DFT results

C54 TiSi2 (Fddd), W substituting for Ti, 1 in 12 | DFT (PBE) | substitution energy E_sub 0.55 eV
monoclinic Nb2W2SSe7 (#6), substitutional bromine impurity at the selenium site (site 7 of 7), 1 of 14 replaced | DFT (r2SCAN) (remark: doubtful: it includes the strain energy of another functional's geometry) | substitution energy E_sub -0.71 eV
hexagonal ZrWCS (#187), substitutional oxygen impurity at the sulfur site (next to 6 Zr), 1 of 8 replaced | DFT (PBEsol) | substitution energy E_sub -1.32 eV
trigonal Se (#154), substitutional bromine, 1 of 27 replaced | PBE+D3(BJ) (remark: doubtful) | substitution energy E_sub 0.14 eV
hexagonal SnMoS4 (#187), substitutional bismuth impurity at the tin site, 1 of 4 replaced | vdW-DF-cx (remark: doubtful: it includes the strain energy of another functional's geometry) | substitution energy E_sub 1.38 eV
orthorhombic SnSiO4 (#65), substitutional gallium impurity at the tin site, 1-in-4 doping, with +2% equibiaxial strain parallel to (001), a {001} plane of the underlying tetragonal lattice | DFT (PBEsol) | substitution energy E_sub 0.68 eV
cubic CaHF (#216), substitutional barium impurity at the calcium site, 1 of 8 replaced | WC | substitution energy E_sub 0.77 eV
trigonal HgCdZn2S4 (#156), substitutional aluminum impurity at the zinc site (site 2 of 2), 1 of 8 replaced | PBE+D3(BJ) (remark: doubtful: it includes the strain energy of another functional's geometry) | substitution energy E_sub 0.34 eV